Simulation summary

hydroxylated ($\bar{1}$11) face of monoclinic-phase HfO$_{2}$ bearing 2.3 terminal and 2.3 bridging OH groups per square nanometer, surface Hf atom (bonded to 6 O, and to N of the adsorbate; 1.5 Å below the adsorbate-free surface's top heavy atom; one of 2 alike) beside the adsorbed product of the step O-H* + Ta(NtBu)(NEt2)3 → O-Ta(NtBu)(NEt2)2* + HNEt2, coverage 0.76 per nm² by r²SCAN ΔSCF on r²SCAN+rVV10 geometries (remark: its lab check passed, but had no case like this; the product may have lower forms; less sure for a transition metal in a compound) -> Hf 4f7/2 chemical shift referenced to the substrate's own Hf 4f7/2 line -0.13 eV, initial-state contribution to the substrate-referenced hafnium 4f7/2 binding-energy shift -0.07 eV, relaxation contribution to the Hf 4f7/2 chemical shift with respect to the substrate peak -0.06 eV